First-principles data

* SrRhSn (space group P4/nmm), +1% uniaxial strain along [110]: DFT-PBEsol lowest optical phonon at the zone centre (negative if imaginary) 77.27 cm⁻¹
* Ge₂SSe₃ (space group Cm, #8), biaxially strained by -2.4% in the (001) plane: SevenNet-l3i5+D3(BJ) (machine-learned potential) (remark: doubtful: it relaxed to a cell whose proportions differ from the given one's by over 8%) lowest optical phonon at the zone centre (negative if imaginary) 55.94 cm⁻¹
* Al₂ZrSr₂BaO₉ (space group P3̄m1, #164), biaxially strained by +0.5% in the (0001) plane: DFT (r2SCAN) lowest optical phonon at the zone centre (negative if imaginary) 109.6 cm⁻¹
* AuF2 (space group Cmce), +1% uniaxial strain along [001]: rVV10 lowest optical phonon at the zone centre (negative if imaginary) 52.99 cm⁻¹
* Zn₃BeSSe₃ (space group P3m1, #156): DFT-PBEsol lowest optical phonon at the zone centre (negative if imaginary) 45.72 cm⁻¹, mean electronic relative permittivity 6.616, long-wavelength refractive index (mean over directions) 2.572, birefringence (extraordinary less ordinary index) 0.047
* Re2GaC (space group R3m): optPBE-vdW lowest optical phonon at the zone centre (negative if imaginary) -48.26 cm⁻¹
* La₂BaO₃ (space group P3̄m1, #164): HSEsol+SOC lowest optical phonon at the zone centre (negative if imaginary) 84.74 cm⁻¹
* Ru₄Sr₂Si₂AsP (space group Amm2, #38), -3% uniaxial deformation along [010], cell otherwise fixed: DFT (r2SCAN) lowest optical phonon at the zone centre (negative if imaginary) 117.8 cm⁻¹